Calculations on K2MoBr6 [I4/m] with r²SCAN+U+rVV10 yield a separation of the two highest valence bands in the VBM spin channel of 0.05 eV.
With r2SCAN meta-GGA, we obtain for LaRhZn3 [P2_1/m] an unscreened Drude ħω_p of 3.86 eV, an unscreened plasma energy (minimum over polarisation directions) of 3.08 eV, a position of the lowest plasmon resonance of 13.21 eV, a plasmonic quality factor −ε1/ε2 at 633 nm of 0.05, a solar-weighted absorptance of an optically thick sample of 41 % and a luminous transmittance of a 10 nm thick film of 22 %.
Calculations on C7H10N2O [Pca2_1] with r²SCAN+rVV10 yield a mean Bader basin volume V_Bader of C of 9.4 Å^3, a mean Bader basin volume V_Bader of H of 5.4 Å^3, a mean Bader basin volume V_Bader of O of 16.1 Å^3 and a mean Bader basin volume V_Bader of N of 13.7 Å^3.
Calculations on Rb2Y2SeS3 [P3m1] with r²SCAN+rVV10 shifted to the HSE06 gap yield a static refractive index n(0) of 2.17, a high-frequency dielectric constant of 4.70, a refractive index n (λ = 589 nm) of 2.27, a birefringence in the long-wavelength limit of 0.078, a birefringence at 589 nm of 0.101 and a Vd of 15.
Calculations on Na5PbO5 [C2/m] with HSE06 hybrid DFT yield a magnitude of the largest O magnetic moment within atomic spheres of 0.30 μB.
Calculations on NpCu2Ge2 [I4/mmm] with r2SCAN meta-GGA yield a mean Bader basin volume V_Bader of Np of 21.4 Å^3, a mean Bader basin volume V_Bader of Cu of 13.8 Å^3 and a mean Bader basin volume V_Bader of Ge of 18.5 Å^3.
Calculations on Cs2SiSe3 [C2/m] with r²SCAN+rVV10 yield a compression modulus of 16 GPa.
Calculations on SrIr3Sn2 [P6/mmm] with r2SCAN meta-GGA yield a Re εr at 633 nm wavelength of -3.3 and an imaginary dielectric function ε2(633 nm) of 17.
With r2SCAN meta-GGA, we obtain for La2AlP3 [C2/c] a mean atoms-in-molecules (AIM) charge on La of 1.74 e, a mean atoms-in-molecules (AIM) charge on Al of 2.17 e and a mean atoms-in-molecules (AIM) charge on P of -1.88 e.
Calculations on BaSnV2O8 [C2/m] with r2SCAN meta-GGA yield a r²SCAN bandgap excluding SOC of 3.67 eV.
Calculations on KFe2(HSeO3)(SeO3)3 [P2] with r²SCAN+U yield a DOS effective mass md* of the conduction band of 8.4 mₑ, an electron effective density of states (Nc) at 300 K of 6.1e+20 cm⁻³, a separation between the lowest conduction band and the next one of the same spin of 0.00 eV, an opposite-spin CB edge relative to the overall CB minimum of 0.04 eV, a hole mass of 6.9 mₑ and a hole density-of-states effective mass of 4.8 mₑ.
Calculations on CsRb2Ca2F7 [I4/mmm] with r2SCAN meta-GGA yield a formation energy of -3.58 eV atom⁻¹.